Within GGA-PBEsol, AlBiN2 in R-3m (pressure: 12 GPa) is found to have a cell volume per atom of 12 Å³ per atom. Ge4Si in Imma was studied in SevenNet-l3i5 (machine-learned potential), where its cell volume per atom equals 23 Å³ per atom.